Computed values

With HSE06, we obtain for hexagonal Ni$_3$N a ΔH$_f$ of 0.11 eV/atom.
Calculations on monoclinic Al$_4$Cu$_2$Rh (space group C2/m, #12) with HSE06 yield a ΔH$_f$ of -0.34 eV/atom.
Calculations on tetragonal Rh$_2$CoFe$_5$ (space group P4/mmm, #123) with HSE06 (remark: doubtful: it includes the strain energy of another functional's geometry) yield a ΔH$_f$ of -0.39 eV/atom.
Calculations on tetragonal ZrInN$_2$ (space group P4/mmm, #123) with RPA@r2SCAN yield a ΔH$_f$ of -0.68 eV/atom.
With MACE-MPA-0 (machine-learned potential), we obtain for trigonal Bi$_2$Hg$_4$LiCs (space group P3m1, #156) a ΔH$_f$ of -0.18 eV/atom.
With PET-OMat-S (machine-learned potential), we obtain for monoclinic Pt$_3$Sn$_2$SSe$_9$ (space group Cm, #8) (remark: doubtful: it includes the strain energy of another functional's geometry) a ΔH$_f$ of -0.38 eV/atom.
With PET-OMat-S (machine-learned potential), we obtain for tetragonal Mo$_2$V (space group I4/mmm, #139) a ΔH$_f$ of -0.12 eV/atom.
Calculations on orthorhombic FeCeSi$_2$ (space group Cmcm, #63) with LDA yield a ΔH$_f$ of -0.69 eV/atom.